{"compound": "disordered RuO₂/Ru(0001) with 3.8 OH nm⁻², a stand-in for ruthenium's native oxide", "system": "reaction Hf(NMe2)4 → C8H23HfN4* + H* (by C-H scission; Hf(NMe2)4 = tetrakis(dimethylamido)hafnium), in-plane cell area 1.57 nm²", "method": "rev-vdW-DF2//r2SCAN+rVV10", "remark": "not checked against measurements; its electronic state is in doubt; one patch of a glass that a learned potential made; other bonds change too", "ΔE_rxn (separated reactants → adsorbed products, surface annealed) [eV]": -2.73}
{"compound": "otherwise clean Si(001)-2×1, with one C atom just under the site", "system": "reaction Cl* + H* → HCl(g) (recombinative desorption) at the two atoms of one dimer (Si-Cl and Si-H), 2.36 nm² cell", "method": "rev-vdW-DF2//r2SCAN+rVV10", "remark": "not checked against measurements", "reaction energy with products at infinite separation [eV]": 2.86}
{"compound": "Si(001)-(2×1) with first-layer atoms of Ge and all other surface sites capped by H", "system": "reaction AsHC(CH3)3* → AsH2* + CH2C(CH3)2(g) (β-hydride elimination; the group's β H atom goes to the As atom that bore the alkyl) at the two atoms of one dimer (Ge-AsHC(CH3)3 and Ge-H), in-plane supercell area 2.36 nm²", "method": "rev-vdW-DF2//r2SCAN+rVV10", "remark": "not checked against measurements", "reaction energy with products at infinite separation [eV]": 1.08, "ΔE_rxn (adsorbed products, before desorption) [eV]": 0.90, "desorption energy of the gaseous product [eV]": 0.17}
{"compound": "reaction Si(CH3)3(N(C(CH3)(NCH3))(CH3))* → Si(CH3)2(N(C(CH3)(NCH3))(CH3))* + CH3* on Ir(111)", "method": "rev-vdW-DF2", "remark": "not checked against measurements", "energy change of the surface reaction, each species adsorbed on its own [eV]": -1.11}
{"compound": "p(2×2) asymmetric-dimer structure of clean Si(100)", "system": "reaction Si2H6 → SiH2(SiH3)* + H*, in-plane cell area 1.18 nm²", "method": "rev-vdW-DF2//r2SCAN+rVV10", "remark": "not checked against measurements", "reaction energy to the adsorbed products, relative to the separated reactants [eV]": -2.01}
{"compound": "a-AlN", "system": "reaction Al-N + NH3 → Al-NH2 + H-N of one molecule with one Al-N bond, one Al–N bond (1.86 Å, chosen for a low saddle-point energy), Al under attack 4-fold coordinated by N, leaving N 4-fold by Al at 86°, 107° and 162° to the bond", "method": "PBE0-D3(BJ) on r2SCAN+rVV10 geometries", "remark": "the same calculation in r2SCAN+rVV10 missed its lab check on reaction energies; a learned potential made the glass; other bonds change too; the search is unsure in glasses with a metal; the attacked bond doesn't fully break", "energy change on reaction, starting from the free gas and the gas-free glass (negative when favoured) [eV]": -0.50}
{"compound": "reaction tmm* → CH2C(CH)CH2* + H* on Ru(10-15)", "system": "tmm: trimethylenemethane", "method": "RPBE//rev-vdW-DF2", "remark": "not checked against measurements", "energy change of the surface reaction, each species adsorbed on its own [eV]": -0.06}
{"compound": "splitting of cyclo[CH(SiCl₃)CHCHCHCH] into cyclo[CH(SiCl₂)CHCHCHCH] and atomic chlorine on silicon-terminated PtSi(011) (all species adsorbed, axes b < a < c)", "method": "RPBE//rev-vdW-DF2", "remark": "not checked against measurements", "energy change of the surface reaction, each species adsorbed on its own [eV]": -0.47}